{"formula": "TaPd₃Pt₄", "sg": "I4/mmm", "xc": "r2SCAN meta-GGA", "V/N [Å^3/atom]": 15.3}
{"formula": "Pb2MgO5", "sg": "Cmcm", "xc": "r2SCAN meta-GGA", "V/N [Å^3/atom]": 14.6}